[HSE] titanium tin oxide (TiSnO4) (space group P2/c): ΔHf = -2.4 eV per atom
[r²SCAN] intermetallic LiCu24Al7 (space group Imm2): ΔHf = -0.2 eV per atom
[r²SCAN] Sr2Zn2In (space group C2/c): ΔHf = -0.4 eV per atom
[r²SCAN] intermetallic Mg6Pt5Cu (space group P2/m): ΔHf = -0.8 eV per atom
[r²SCAN+D4] LiPH2S2 (space group C2/m): ΔHf = -0.6 eV per atom
[r²SCAN] stannite CuZn2GaS4: ΔHf = -0.8 eV per atom
[r²SCAN+rVV10] intermetallic Sr4Mg3Ga5 (space group P6_3/mmc): ΔHf = -0.3 eV per atom
[r²SCAN+rVV10] Ta2Se3 (space group P21/m), no spin: ΔHf = -0.9 eV per atom
[r²SCAN] alpha-Ti3SiC2: ΔHf = -0.9 eV per atom
[r²SCAN+D4] zirconium telluride (Zr3Te2) (space group I4/mmm): ΔHf = -0.8 eV per atom
[r²SCAN] intermetallic La3Cu4Ga4 (space group Immm): ΔHf = -0.5 eV per atom
[r²SCAN+rVV10] scandium tantalum nitride (Sc2TaN3) (space group Pnma): ΔHf = -2.0 eV per atom
[rev-vdW-DF2] bismuth telluride (Bi3Te4) (space group R-3m): ΔHf = -0.2 eV per atom
[r²SCAN+rVV10] intermetallic SrLaPd (space group Cmcm): ΔHf = -0.5 eV per atom
[r²SCAN] calcium magnesium arsenide (CaMg2As2) (space group P-3m1): ΔHf = -1.1 eV per atom
[r²SCAN] indium ruthenium oxide (InRuO4) (space group P2_1/c): ΔHf = -1.4 eV per atom
[r²SCAN+U] chromium fluoride (Cr2F5) (space group C2/c): ΔHf = -2.9 eV per atom
[r²SCAN+rVV10] Ti2Si2O7 (space group C2/m): ΔHf = -3.1 eV per atom
[r²SCAN] thallium niobium oxide (Tl4Nb4O13) (space group R3m): ΔHf = -2.2 eV per atom
[r²SCAN] C15 ErAl2: ΔHf = -0.6 eV per atom
[r²SCAN] intermetallic Na2Pd3Tl (space group R-3m): ΔHf = -0.3 eV per atom
[HSE] In2S3 (space group I41/amd): ΔHf = -0.7 eV per atom [observed: formation enthalpy -85 kcal/mol (298 K)]
[r²SCAN] Mg8CoAl15O32 (space group R-3m): ΔHf = -3.2 eV per atom
[r²SCAN] Ca3C3Cl2 (space group Cmcm): ΔHf = -1.3 eV per atom
[r²SCAN+rVV10] silver tin selenide (Ag4SnSe5) (space group I4/m): ΔHf = -0.2 eV per atom
[r²SCAN] CaCoN (space group P42/mmc): ΔHf = -0.7 eV per atom
[r²SCAN] Mn3Ni12Cu (space group P4/mmm): ΔHf = -0.1 eV per atom
[HSEsol] Ba7PbAs16S32 (space group P1): ΔHf = -0.7 eV per atom
[r²SCAN] Mg4Zr (space group C2/m): ΔHf = 0.0 eV per atom
[r²SCAN+rVV10] Ba5V5O14 (space group Cm): ΔHf = -3.0 eV per atom
[r²SCAN+rVV10] orthorhombic SrGe2: ΔHf = -0.6 eV per atom
[r²SCAN] Ta3Ru5B2 (space group P4/mbm): ΔHf = -0.6 eV per atom